DFT results

Calculations on the (11$\bar{2}$0) surface plane of trigonal MgCd$_2$Te$_3$ (magnesium cadmium telluride) (P3m1, No. 156) (7.0 Å thick film) with PBE yield an electron affinity of 3.66 eV.

Calculations on a (100)-oriented film of intermetallic Lu$_2$Pd$_2$In (around 8 Å in thickness, indices relative to the ordered structure's axes, outermost Lu exchanged for Sc) with LDA yield a work function of 3.62 eV.

Calculations on the (001) surface of MnP-type PtGe (Pnma) (9.3 Å film) with PBE yield a mean distance to the nearest neighbour of 2.510 Å, a distance between the film's outermost nuclei of 8.438 Å and a shortest distance between two atoms of 2.473 Å.

Calculations on the (100) surface plane of orthorhombic PtSi (13.9 Å thick film) with revPBE yield a density of states within about 0.2 eV of the Fermi level of 0.298 states/eV per atom.

Calculations on Bi incorporated on the Zr sublattice in tetragonal Zr$_2$TiN$_3$ (zirconium titanium nitride) (I4/mmm, No. 139) (1-in-10 replacement) with PBE yield a lattice constant a of 3.220 Å, a lattice constant c of 13.62 Å, a mean distance from the doped site to its 6 nearest neighbours of 2.386 Å and a change in volume per atom of 2.899 %.

Calculations on W incorporated on the Ta sublattice in alumotantite (AlTaO$_4$) (1-in-8 replacement) with r2SCAN yield a net spin moment of the cell of 1 μB.

With SCAN, we obtain for a (110) film of AlSb (about 9 Å thick, with As for the outermost Sb) a calculated smallest direct gap of 1.254 eV.

Calculations on Ti2Zr3N5 (Immm) with LDA yield a density of states within about 0.4 eV of the Fermi level of 0.367 states/eV per atom.

Calculations on Ga substituting for Ge (next to 3 Ag and 6 Y) in YAgGe (P31m) (1 in 9) with PBEsol yield a lattice constant a of 7.055 Å, a lattice constant c of 4.172 Å, a mean distance from the doped site to its 9 nearest neighbours of 2.873 Å and a change in volume per atom of 0.235 %.

With PBE0@PBE, we obtain for the (0001) surface plane of phenacite-type Ge$_3$N$_4$ (4.6 Å thick film) a calculated band gap of 2.19 eV.

With PBEsol, we obtain for the (11$\bar{2}$0) surface plane of hexagonal WN$_2$ (tungsten nitride) (P6$_3$/mmc, No. 194) (5.8 Å thick film) a mean distance to the nearest neighbour of 1.568 Å, a distance between the film's outermost nuclei of 4.315 Å and a shortest distance between two atoms of 1.318 Å.

With r2SCAN, we obtain for a 2D slab of SnHfO$_3$ (tin hafnium oxide) a lattice constant a of 5.371 Å, a mean distance to the nearest neighbour of 2.091 Å, a height between the outermost atoms of 4.409 Å and a mean distance from Sn to its 3 nearest neighbours of 2.158 Å.

Calculations on the (0001) surface plane of α-quartz GeO$_2$ (P3$_2$21, No. 154) (5.7 Å thick film) with PBE+D3(BJ) (remark: doubtful: it includes the strain energy of another functional's geometry) yield a surface energy of 1.75 J/m2.

Calculations on monoclinic ZrHfTi$_2$N$_4$ (zirconium hafnium titanium nitride) (C2/m, No. 12) with MACE-MPA-0 (machine-learned potential) yield a shear modulus (Hill average) of 132.8 GPa, a Young's modulus (Hill average) of 338.9 GPa, a highest zone-centre vibration of the computed cell of 511.6 cm⁻¹, an energy of mixing from ZrTi3N4 and ZrHf3N4 in the C2/m structure of 7.875 meV/atom, a Poisson's ratio (Hill average) of 0.276 and a longitudinal speed of sound in a polycrystal of 7.279 km/s.

With HSE06, we obtain for the (110) surface plane of tetragonal GeSe$_2$ (I$\bar{4}$2d, No. 122) (8.5 Å thick film) an electron affinity of 4.39 eV.

Calculations on Ga incorporated on the Si sublattice in rhombohedral MoSiC$_2$ (R3m, No. 160) (1-in-7 replacement) with r2SCAN yield a density of states within about 0.4 eV of the Fermi level of 0.378 states/eV per atom.

With PET-OMAD-S (machine-learned potential), we obtain for neutral Ge on the In site in a sheet of GeIn$_2$Te$_4$ (28-atom supercell, elemental reference states) a defect formation energy of 0.55 eV.

Calculations on a neutral vacancy on the Pd sublattice in L12 Pd$_3$Au (Pm$\bar{3}$m, No. 221) (calculated in a cell of 32 atoms) with r2SCAN (remark: doubtful) yield a density of states within about 0.4 eV of the Fermi level of 1.092 states/eV per atom.

With HSE06, we obtain for the (11$\bar{2}$0) surface plane of wurtzite MgO (9.9 Å thick film) an ionization energy of 6.73 eV. Experiment gives MgO (Fm-3m) an ionisation energy of 9.1 eV (UPS).

With PBEsol, we obtain for a neutral vacancy on the Na sublattice in rhombohedral NaPF$_6$ (R$\bar{3}$, No. 148) (calculated in a cell of 32 atoms) a mean outward shift of the defect site's first shell of neighbours of 0.063 Å and a largest shift of a host atom of 0.081 Å.

With PET-MAD-S 1.6+D3(BJ) (machine-learned potential), we obtain for rhombohedral AgBiPCl (R3m, No. 160) a bulk modulus of 51 GPa.

With revPBE, we obtain for the (11-20) surface of wurtzite AlN (P63mc) (4.7 Å film) (remark: doubtful: it includes the strain energy of another functional's geometry) a surface energy of 2.20 J/m2.

Calculations on the (100) surface plane of orthorhombic RuAsP (Pmn2$_1$, No. 31) (7.3 Å thick film) with PBEsol yield a surface energy of 1.82 J/m2.

Calculations on neutral Sb on the Ga site (next to 4 As) in rhombohedral Ga$_2$AsSb (R3m, No. 160) (calculated in a cell of 32 atoms) with LDA (remark: doubtful) yield a density of states within about 0.4 eV of the Fermi level of 0.119 states/eV per atom.

Calculations on Bi incorporated on the Mo sublattice (site 1 of 2) in hexagonal MoN (molybdenum nitride) (P6$_3$/mmc, No. 194) (1-in-16 replacement) with PW91 yield a density of states within about 0.4 eV of the Fermi level of 0.416 states/eV per atom.

With PBE, we obtain for neutral Al on the Ga site (site 2 of 2) in monoclinic InGa$_2$Al$_2$Sb$_5$ (indium gallium aluminum antimonide) (Cm, No. 8) (30-atom supercell, elemental reference states) a defect formation energy of 0.01 eV.

With LDA, we obtain for the (10-10) surface of wurtzite ZnSe (P63mc) (6.9 Å film) a calculated smallest direct gap of 1.854 eV. As measured, bulk ZnSe (wurtzite, P63mc) has a band gap of 2.83 eV.

With PBEsol, we obtain for monoclinic SnSiO$_4$ (P2$_1$, No. 4) a volume of 14.7 Å³/atom.

With optB88-vdW, we obtain for the (001) surface of HfMo2Si6 (C222) (19.5 Å film) a density of states within about 0.2 eV of the Fermi level of 0.358 states/eV per atom.

With r2SCAN+rVV10, we obtain for Se incorporated on the P sublattice (8-fold site) in monoclinic Sr$_3$P$_4$ (strontium phosphide) (Cc, No. 9) (1-in-16 replacement) (remark: doubtful: the moment doesn't fit the electron count, so bands are partly filled on this k-mesh) a net spin moment of the cell of 0.566 μB and a largest spin moment on one atom of 0.113 μB.

Calculations on monoclinic intermetallic Ni$_3$Ga$_4$ (C2/m, No. 12) with r2SCAN+rVV10 yield a density of states within about 0.2 eV of the Fermi level of 0.437 states/eV per atom.

With r2SCAN, we obtain for N incorporated on the C sublattice (site 5 of 6) in trigonal TaTi$_2$Si$_3$C$_6$ (P3m1, No. 156) (16.7% N-doped) a lattice constant a of 3.185 Å, a lattice constant c of 15.98 Å, a mean distance from the doped site to its 4 nearest neighbours of 1.982 Å and a change in volume per atom of -1.412 %.